DFT results

WCo4Al (space group P-3m1), (10-10) surface, 8.0 Å film by r2SCAN+rVV10 -> surface energy 2.69 J/m2
Na4TlI5 (sodium thallium iodide) (space group Immm, No. 71), (100) facet, 9.1 Å film by r2SCAN meta-GGA -> surface energy 0.21 J/m2
Ag6Al (space group R-3), (0001) surface, 4.7 Å film by HISS (remark: doubtful: it includes the strain energy of another functional's geometry) -> surface energy 0.83 J/m2
Zr-Ag-Al compound ZrAgAl (space group Cmcm, No. 63), (001) facet, 10.8 Å film by r2SCAN+SOC -> surface energy 1.52 J/m2
Hf-Ti-Mn-Rh compound HfTiMnRh (space group P4mm, No. 99), (110) facet, 6.5 Å film by PET-OMat-S (machine-learned potential) -> surface energy 2.11 J/m2
BaPt4Si4 (barium platinum silicide) (space group I4/m, No. 87), (001) facet, 6.9 Å film by optB88-vdW (remark: doubtful: it includes the strain energy of another functional's geometry) -> surface energy 1.14 J/m2
HfZrGe2 (space group Pmc21), (010) surface, 16.0 Å film by DFT (PBEsol) -> surface energy 2.32 J/m2
SrScCuTe3 (strontium scandium copper telluride) (space group Cmcm, No. 63), (110) facet, 12.1 Å film by SevenNet-l3i5 (machine-learned potential) -> surface energy 0.37 J/m2